First-principles data

aminated m-HfO2(001) with 3.8 bridging NH2/nm² and 3.8 bridging OH/nm², O atom (in C6O6W; bonded to C, and to Hf of the surface) of reacted W(CO)6 (turned into C6H2NO6W (with NH2 from the slab, on Hf)), coverage 0.95 per nm²; r2SCAN ΔSCF on r2SCAN+rVV10 geometries (remark: its lab check passed, but had no case like this; the surface is metastable, as it has a lower form; other products may be lower); O 1s core-level binding energy (CLBE, from the surface's pre-adsorption vacuum level, aligned to one measured peak): 537.57 eV; O 1s CLS relative to the substrate component: 2.86 eV; initial-state contribution to the substrate-referenced oxygen 1s binding-energy shift: 2.54 eV; final-state term of ΔE_B(O 1s) relative to the substrate peak: 0.32 eV